Calculated properties

Co6CdHg2Si3 (Cmmm); HSE06 hybrid DFT (remark: doubtful: a missing or small moment may come from starting with too little spin, or none); electronic DOS in a window of about ±0.4 eV centered on the Fermi energy: 0.342 states/eV per atom
Ti3V3MoNi intermetallic (R-3); r2SCAN meta-GGA; electronic DOS in a window of about ±0.4 eV centered on the Fermi energy: 1.140 states/eV per atom
Y2FeC (yttrium iron carbide) (Immm), FM; GAM; electronic DOS in a window of about ±0.4 eV centered on the Fermi energy: 1.002 states/eV per atom; spin polarization near EF: -19.82 %; max. atomic spin moment ms: 2.488 Bohr magnetons
Mn3P (manganese phosphide) (I-4), [001] axis strained by +1.6%, remaining dimensions unchanged; r2SCAN meta-GGA; electronic DOS in a window of about ±0.4 eV centered on the Fermi energy: 0.594 states/eV per atom; spin polarization near EF: -22.82 %; max. atomic spin moment ms: 3.463 Bohr magnetons